{"formula": "MoReOsB6", "sg": "Ama2", "case": "element: B", "xc": "r²SCAN, with a core hole", "mean B 1s binding energy with a core hole [eV]": 187.53, "range of the B 1s binding energies over the sites [eV]": 0.25}